First-principles data

| Formula | Space group | Case | Theory | Remark | Result |
|---|---|---|---|---|---|
| trigonal HfTiTaN3 | P-3m1, no. 164 | (0001) plane strained biaxially by +1.5%, remaining dimensions unchanged | DFT-LDA | doubtful | elastic strain energy 10.10 meV per atom |
| hexagonal NiSe | - | (0001) plane strained biaxially by +2%, remaining dimensions unchanged | PET-OMat-S (machine-learned potential) | - | elastic strain energy 9.162 meV per atom; half-trace of the in-plane stress tensor (compression negative) 4.462 GPa |
| cubic Fe3RhN | Pm-3m, no. 221 | +0.8% equibiaxial strain in (111) | GGA-PBE | doubtful | elastic strain energy 1.172 meV per atom; half-trace of the in-plane stress tensor (compression negative) 1.935 GPa |
| Cd4S3Se | Amm2 | +3% uniaxial strain along [010] | AM05 | - | elastic strain energy 3.288 meV per atom; longitudinal stress in uniaxial tension (+) or compression (−) 1.359 GPa |
| orthorhombic BaTiO3 | - | (001) plane strained biaxially by -3%, remaining dimensions unchanged | GGA-PBE | - | elastic strain energy 27.20 meV per atom; half-trace of the in-plane stress tensor (compression negative) -11.86 GPa |
| wurtzite ZnTe | P63mc | -2% uniaxial strain along [0001] | GGA-PBEsol | - | elastic strain energy 3.605 meV per atom |
| Zr2S2SeTe | - | ultrathin sheet, strained +6% along both in-plane axes | GGA-PBE | - | elastic strain energy 61.68 meV per atom; average in-plane stress (tensile positive) 3.619 N/m |
| monoclinic Cu2InGaO4 | C2/m, no. 12 | uniaxial [001] strain of +1% | GGA-PBEsol | - | elastic strain energy 0.555 meV per atom; longitudinal stress in uniaxial tension (+) or compression (−) 1.645 GPa |